{"formula": "NaAg3Ta4O12", "sg": "R3c", "case": "(01-12) surface", "xc": "r2SCAN", "surface energy [J/m2]": 1.27}
{"formula": "Tl2In2SeS3", "sg": "Fmm2", "case": "(0 0 1) slab", "xc": "r²SCAN+rVV10", "remark": "may be polar", "surface energy [J/m2]": 0.77}
{"formula": "Ca4SnSe5", "sg": "I4/m", "case": "(001) surface", "xc": "r²SCAN+rVV10", "surface energy [J/m2]": 0.49}
{"formula": "Fe8Ga", "sg": "I4/mmm", "case": "(0 0 1) slab", "xc": "r2SCAN", "surface energy [J/m2]": 2.24}
{"formula": "CaFe2As2", "sg": "I4/mmm", "case": "(001) surface", "xc": "r2SCAN", "surface energy [J/m2]": 0.61}
{"formula": "BiOF", "sg": "Pbcm", "case": "(1 0 0) slab", "xc": "r²SCAN+D4", "surface energy [J/m2]": 0.34}
{"formula": "B5C6N5", "sg": "Cc", "case": "(0 1 0) slab", "xc": "r2SCAN", "surface energy [J/m2]": 3.75}
{"formula": "Sr4Ga2HfWO12", "sg": "P4/m", "case": "(2 1 1) slab", "xc": "r2SCAN", "surface energy [J/m2]": 1.34}
{"formula": "Ba3Ca3Au2Si", "sg": "P-62m", "case": "(11-20) slab", "xc": "r2SCAN", "surface energy [J/m2]": 0.45}
{"formula": "β-ThSi2", "case": "(21-30) slab", "xc": "r²SCAN+rVV10", "surface energy [J/m2]": 1.20}
{"formula": "CdTe3", "sg": "P-3m1", "case": "(10-14) slab", "xc": "r²SCAN+rVV10", "remark": "perhaps lowered by a distortion", "surface energy [J/m2]": 0.18}
{"formula": "Mg2CdN2", "sg": "P-3m1", "case": "(01-11) slab", "xc": "r²SCAN+rVV10", "surface energy [J/m2]": 0.88}
{"formula": "Na3Ba2Th3F18", "sg": "Cm", "case": "(11-1) surface", "xc": "r²SCAN+rVV10", "remark": "may be polar", "surface energy [J/m2]": 0.63}
{"formula": "Sr3Sc2Si3O12", "sg": "Ia-3d", "case": "(1 0 0) slab", "xc": "r2SCAN", "remark": "may be polar", "surface energy [J/m2]": 1.62}
{"formula": "Tl3CdICl4", "sg": "C2/m", "case": "(6 0 -1) slab", "xc": "r²SCAN+rVV10", "remark": "perhaps lowered by a distortion", "surface energy [J/m2]": 0.23}
{"formula": "Al4Si13C15PN3", "sg": "P3", "case": "(10-10) slab", "xc": "r2SCAN", "surface energy [J/m2]": 2.94}
{"formula": "SiTe4O4F20", "sg": "I-4", "case": "(2 3 1) slab", "xc": "r²SCAN+rVV10", "surface energy [J/m2]": 0.09}
{"formula": "ScHf9N12", "sg": "P2/m", "case": "(3 1 0) slab", "xc": "r2SCAN", "surface energy [J/m2]": 1.49}
{"formula": "CsBO2", "sg": "R-3c", "case": "(11-20) slab", "xc": "r2SCAN", "surface energy [J/m2]": 0.32}
{"formula": "HgZr4N3", "sg": "P63/mmc", "case": "(10-10) slab", "xc": "r2SCAN", "surface energy [J/m2]": 1.82}
{"formula": "Ra2P2S6", "sg": "P-1", "case": "(001) surface", "xc": "r²SCAN+rVV10", "surface energy [J/m2]": 0.27}
{"formula": "Co2NiGe3", "sg": "Cmmm", "case": "(0 1 0) slab", "xc": "r2SCAN", "surface energy [J/m2]": 1.45}
{"formula": "RbAuCl4", "sg": "C2/c", "case": "(3 1 -1) slab", "xc": "r²SCAN+rVV10", "surface energy [J/m2]": 0.23}
{"formula": "Fr3WAsSe3", "sg": "Pnma", "case": "(1 1 0) slab", "xc": "r2SCAN", "remark": "perhaps lowered by a distortion", "surface energy [J/m2]": 0.17}
{"formula": "OsSi2P4", "sg": "P1", "case": "(-1 1 1) slab", "xc": "r2SCAN", "remark": "may be polar", "surface energy [J/m2]": 1.44}
{"formula": "SbO(PO4)", "sg": "C2/c", "case": "(1 0 0) slab", "xc": "r2SCAN", "surface energy [J/m2]": 1.18}
{"formula": "CdSc2Se4", "sg": "Fd-3m", "case": "(311) surface", "xc": "r2SCAN", "surface energy [J/m2]": 0.61}
{"formula": "KSr2NF2", "sg": "P-3m1", "case": "(01-13) slab", "xc": "r2SCAN", "surface energy [J/m2]": 0.50}
{"formula": "Sc2Co3Al9", "sg": "C2/c", "case": "(0 0 1) slab, spin-unpolarized", "xc": "r2SCAN", "surface energy [J/m2]": 1.93}
{"formula": "La2AlRuO6", "sg": "P21/c", "case": "(112) surface", "xc": "r2SCAN", "surface energy [J/m2]": 1.39}
{"formula": "Sr9Sn3O2", "sg": "P-3m1", "case": "(11-20) slab", "xc": "r2SCAN", "surface energy [J/m2]": 0.57}
{"formula": "Sr11P6O2", "sg": "C2", "case": "(1 1 1) slab", "xc": "r2SCAN", "remark": "may be polar", "surface energy [J/m2]": 0.67}